compound, space group, theory, result
Rb₂VRh₃As₄, Cmme, r2SCAN+rVV10, calculated electronic band gap 0.00 eV
Na₃MgNbO₅, C2/m, DFT (r2SCAN), cell volume per atom 11.3 Å3/atom
SrTiSiO₅, C2/c, DFT (r2SCAN), theoretical density 4.15 g/cm^3; cohesive energy of the solid 6.47 eV per atom
LuInS₃, P6₃mc, hybrid DFT (HSE06), calculated Eg^dir 2.09 eV